DFT results

stannite-type CuZn2GaSe4; HISS; computed band gap by HISS 2.33 eV; computed excess of the least direct gap over the band gap by HISS 0.00 eV